Computed values

rutile GeO2, Ge-site Ir, net spin 2 μB at charge +1 and 1 μB at charge 0 by HSE06 (remark: such values missed their lab check) -> Franck–Condon shift dFC in charge state +1, from the geometry of charge state 0 0.72 eV, Huang–Rhys factor S for relaxation in charge state +1 from the geometry of charge state 0 9.4, effective phonon frequency ħΩ for charge state +1 in the +1/0 configuration coordinate diagram 68 meV, Franck–Condon shift dFC in charge state 0, from the geometry of charge state +1 0.73 eV, Huang–Rhys factor S for relaxation in charge state 0 from the geometry of charge state +1 9.5, effective phonon frequency ħΩ for charge state 0 in the +1/0 configuration coordinate diagram 69 meV
InGaZnO4 (amorphous, quench rate = 270 K/ps), O atom (bonded to 3 Ga; 3.14 Å from the defect) at interstitial H (charge +1; as a hydroxyl; nearest metals Zn at 2.3 Å, Zn at 2.5 Å, Ga at 2.7 Å, Ga at 3.0 Å and In at 3.0 Å) by LAK on r²SCAN geometries (remark: such values missed their lab check; a learned potential made the glass) -> oxygen-17 quadrupolar coupling C_Q 5.52 MHz
Ni at the Σ7 (111) twist grain boundary in fcc Cu, substituting for Cu, 0.86 solute atoms per nm² by LAK + Landauer transport (remark: the same calculation in r2SCAN missed its lab check on pure metals' clean boundaries; the solute hardly binds there; the solute's site lies off the boundary plane; the solute changed the boundary's structure; may not be converged) -> ΔγGB (specific resistance change from the clean GB) 0.011 fΩ m², areal resistance 0.116 fΩ m², mean probability of electron backscattering at the interface 11.5 %, areal Landauer conductance 0.9880 ×10¹⁵ S/m²
O_i defect in amorphous Ga-Zn oxide, cation ratio Ga:Zn = 1:2, at a site where it rests at charge 0 as a peroxide ion, with O bonded to Zn at 1.96 Å, Ga at 1.98 Å, and O bonded to Ga at 1.89 Å, Zn at 2.08 Å, Fermi level at the conduction band minimum, against ½O2 by DD-PBE0 (remark: a learned potential made the glass; not checked against measurements, and a related check on crystals missed; one site in one model) -> charged-state formation energy (q = 0) 1.16 eV, charged-state formation energy (q = -2) -3.21 eV